Computed values

orthorhombic FePtPdNi (Pmm2, orthorhombic), ε_biax = -2.4% in the (100) plane / PBEsol / density of states within about 0.4 eV of the Fermi level 0.935 states/eV per atom / spin polarisation near the Fermi level -55.83 % / largest spin moment on one atom 3.174 μB / energy relative to the unstrained cell 15.31 meV/atom / mean in-plane stress, positive in tension -7.938 GPa
Au7Cu2In2 (Immm), on the lattice of Au7Ag2In2 / r²SCAN / density of states within about 0.4 eV of the Fermi level 0.307 states/eV per atom